Task: estimate the r2SCAN+rVV10 result for a free-standing (211) film of 5 cation layers cut from antipolar orthorhombic (Pbca) Hf0.5Zr0.5O2 (indexed on a 10.0 × 5.2 × 5.1 Å cell, Hf and Zr in alternate planes, with 8 H2O taken up on each face per 90 Å² cell) (remark: not checked against measurements; some molecules are loosely bound and turn easily; sensitive to the arrangement of H).
Answer: cation layer 1–2 spacing change vs. bulk (layer 1 on the higher-E_vac side) 0.0 % and cation layer 4–5 spacing change vs. bulk (layer 1 on the higher-E_vac side) -0.3 %